Cu6ZnO4 (I222) | r2SCAN+U+rVV10 | calculated smallest direct band-gap energy Eg,dir 1.06 eV
tetragonal Mn3HgTe4 (P-4m2) | HSE | calculated smallest direct band-gap energy Eg,dir 2.18 eV | calculated Eg^SOC 2.01 eV
rhombohedral Al3CuO6 (R-3) | r²SCAN | calculated smallest direct band-gap energy Eg,dir 1.66 eV
monoclinic ScSbF6 (Cc) | r2SCAN+rVV10 | calculated smallest direct band-gap energy Eg,dir 5.28 eV